Simulation summary

1. cadmium zinc sulfide Cd₅ZnS₆ (Pm, monoclinic), neutral cadmium interstitial, 24-atom cell: r²SCAN largest atomic shift in the host crystal 0.354 Å
2. ScGe (Pnma): r²SCAN+SOC formation energy -0.90 eV atom⁻¹
3. Nb5V (C2/m): PET-MAD-S 1.6 (machine-learned potential) Voigt–Reuss–Hill shear modulus 19.43 GPa, VRH-averaged elastic modulus E 55.38 GPa, Poisson's ratio (Voigt–Reuss–Hill average) 0.425, longitudinal sound speed in the polycrystalline material 4.275 km s⁻¹, isotropic aggregate VS 1.543 km s⁻¹, θD from elastic constants 201.1 K
4. indium gallium aluminum nitride In₂Ga₂Al₃N₇ (R3m, rhombohedral), substitutional silicon impurity at the aluminum site (site 2 of 3), 16.7% Si: HSE (remark: doubtful) net μ_spin per cell 0.300 μ_B, highest spin magnetic moment among all atomic sites 0.040 μ_B
5. bismuth tantalum oxide Bi₃TaO₇ (C222₁, orthorhombic), substitutional titanium impurity at the tantalum site, 1 in 4: r²SCAN+D3(BJ) (remark: doubtful: it includes the strain energy of another functional's geometry) substitution energy 1.49 eV
6. (10-10) intermetallic Ti₅Ta surface (P-62m, hexagonal), 17.4 Å film: r²SCAN-L workfunction 3.16 eV
7. (0 0 1) intermetallic VPt₃ surface (P2₁/m, monoclinic), 8.9 Å film: r²SCAN+rVV10 (remark: doubtful) specific surface energy 2.24 J/m2
8. calcium copper oxide Ca₂CuO₃ (Immm, orthorhombic), substitutional chlorine impurity at the oxygen site (next to 2 Cu), 1 in 15: r²SCAN density of states N(E) averaged over approximately EF ± 0.4 eV 0.154 states/eV per atom
9. intermetallic CaFe₄Al₈ (I4/mmm, tetragonal), neutral vacancy on the aluminum sublattice (10-fold site), 26-atom cell, from the pure elements: GGA-PBEsol (remark: doubtful: it relaxed to a cell whose proportions differ from the given one's by over 8%) defect formation enthalpy ΔHf 2.60 eV
10. scandium tungsten bismuth oxide Sc₂WBiO₈ (Cmmm, orthorhombic), substitutional sulfur impurity at the oxygen site (next to 2 Sc and 1 W), 1 in 16: GGA-PBEsol density of states N(E) averaged over approximately EF ± 0.4 eV 0.261 states/eV per atom
11. zirconium aluminum antimonide Zr₅Al₂Sb (Fmmm, orthorhombic), neutral vacancy on the zirconium sublattice (14-fold site), 32-atom cell: LAK density of states N(E) averaged over approximately EF ± 0.4 eV 0.895 states/eV per atom
12. copper bismuth oxide CuBiO₃, film, in (001) orientation,, about 13 Å thick (on the ordered crystal's own axes), with P for the outermost Bi: PBEsol+D3(BJ) electron affinity χ 6.58 eV
13. YF3 (P-3c1), (0001) surface, 6.9 Å film: r²SCAN electron affinity χ 1.19 eV
14. NiAg2Cu5 (R3m), Cd substituting for Ag (next to 6 Ag and 6 Cu), 25% Cd: r²SCAN (remark: doubtful) spin polarisation near the Fermi level -26.01 %, net μ_spin per cell 0.740 μ_B, highest spin magnetic moment among all atomic sites 0.437 μ_B
15. intermetallic BaCa₃Pd₈ (P3m1, trigonal), neutral calcium-on-palladium antisite (site 1 of 4), 36-atom cell, from the pure elements: GGA-PBEsol defect formation enthalpy ΔHf 0.50 eV
16. V₄ZnGeC₂ (P-6m2, hexagonal): mBEEF density of states N(E) averaged over approximately EF ± 0.4 eV 0.656 states/eV per atom